First-principles data

With transition-state theory on r2SCAN+rVV10, we obtain for the reaction Ru(EtCp)2 → C14H17Ru* + H* (by C-H scission; Ru(EtCp)2 = bis(ethylcyclopentadienyl)ruthenium) at a full inhibitor layer of butylsilane (bound by SiH3(nBu) → SiC4H11* + ½ H2; 6.1 per nm²), less one molecule per cell, on bare Cu(111) slab (A = 1.48 nm², P = 10 Pa) (remark: not checked against measurements; a product has no bond to the surface, and might desorb; an unconfirmed saddle; with estimated vibrations) a log10 kr (reverse reaction, kr in s⁻¹) at 250 °C of 4.9. With transition-state theory on r2SCAN+rVV10, we obtain for the reaction SiH3(NSi2H6) → SiH3* + NSi2H6* at a full inhibitor layer of aniline (bound by aniline → C6H6N* + ½ H2; 2.7 per nm²) on bare W(110) (1.48 nm² cell, gas at 10 Pa) (remark: not checked against measurements; an unconfirmed saddle; other bonds change too; the product can fall back, so it assumes a further step that takes 1 s; the true top may be higher; with estimated vibrations) a log10 of the net rate per site in s⁻¹ at 150 °C, ignoring competing reactions of 4.2, a log10 of the net rate per site in s⁻¹ at 250 °C, ignoring competing reactions of 0.4 and a log10 of the net rate per site in s⁻¹ at 350 °C, ignoring competing reactions of -2.4. Calculations on HfCl4 adsorbed on a full inhibitor layer of 1,2-ethanedithiol (bound by ethanedithiol + OH* → C2H5S2* + H2O; 3.3 per nm²), less one molecule per cell, on amorphous HfO2 with 6.7×10¹⁴ OH/cm² (slab cell with a surface area of 1.19 nm²) with transition-state theory on rev-vdW-DF2//r2SCAN+rVV10 (remark: not checked against measurements; one patch of a glass that a learned potential made; with estimated vibrations) yield an Ea(molecular desorption, 250 °C) in the Arrhenius rate law of 1.09 eV, a log10 k_des (k_des in s⁻¹) for desorption of the intact molecule at 150 °C of 4.7, a log10 k_des (k_des in s⁻¹) for desorption of the intact molecule at 250 °C of 7.2 and a log10 k_des (k_des in s⁻¹) for desorption of the intact molecule at 350 °C of 8.9. With rev-vdW-DF2//r2SCAN+rVV10, we obtain for the reaction RuO4 → RuO3* + O* at a full inhibitor layer of 1-octanethiol (bound by OctSH → C8H17S* + ½ H2; 5.7 per nm²), less one molecule per cell, on bare Ru(0001) slab (slab cell with a surface area of 1.57 nm²) (remark: not checked against measurements; from a constrained structure, not a true saddle; the reference layer relaxed to a lower form) a transition-state energy relative to the separated reactants of -3.84 eV and a ΔETS = ETS(with inhibitor) − ETS(without inhibitor), best site on each surface of 0.70 eV.